First-principles data

Scandium incorporated on the indium sublattice (ScIn) in bixbyite In2O3 in Ia-3 (charge +1, spin 1/2, on the In site with 6 O at a mean 2.19 Å, about C1 symmetry, nucleus: Sc with 6 O at 2.06 to 2.21 Å, part of the defect, 2.19 Å from the atom with the most spin) was studied in PBEsol on HSE06 geometries (remark: transition-metal guests' couplings missed their lab check), where its scandium-45 isotropic hyperfine constant equals -9.92 MHz and its b(⁴⁵Sc) (where A_∥ = a + 2b) equals -0.28 MHz.